Simulation summary

Heusler Ru<sub>2</sub>FeSn by AM05 → magnetic moment per atom 1.0 μ_B/atom; vs expt.: saturation moment per atom 0.825 μB (Heusler, 77 K, in a field of 7 kOe)